DFT (r2SCAN) predicts that a neutral antimony vacancy (V(Sb)) (4-fold site) in Sr2Rh4PdSb3 (space group P-4m2, tetragonal) (simulation box of 30 atoms) has an average outward breathing displacement of the defect's nearest neighbours of 0.039 angstrom and a maximum host-atom displacement of 0.106 angstrom.
DFT (r2SCAN) predicts that a neutral scandium vacancy (V(Sc)) (13-fold site) in Sc8Te (space group P-62m, hexagonal) (simulation box of 27 atoms) has an average outward breathing displacement of the defect's nearest neighbours of -0.003 angstrom and a maximum host-atom displacement of 0.197 angstrom.